mBJ predicts that Na2CuF4 (space group P21/c) has a largest on-site spin moment of 0.863 Bohr magnetons.

r2SCAN meta-GGA predicts that TiCoGe (space group P-62m) (remark: doubtful: it includes the strain energy of another functional's geometry) has an E_f of -0.57 eV/atom.

PBE+D3 predicts that ordered MgCl1.5Br0.5 (space group P3m1) has a calculated largest gap near EF of 4.556 eV and a calculated ε(lowest unoccupied) − ε(highest occupied) of 4.556 eV.

Experiment gives SrO (Fm-3m) a = 5.16 Å (cubic) and a density of 4.99 g/cm³ (cubic, single crystal, 300 K). DFT (PBE) gives NaCl-type SrO a lattice parameter a of 5.204 Å, a ρ of 4.884 g cm⁻³, a mean nearest-neighbor separation of 2.602 Å and a smallest interatomic separation of 2.602 Å.